* V5O12 (space group P21/c): r2SCAN+U O vacancy formation energy E_vac at the surface 1.34 eV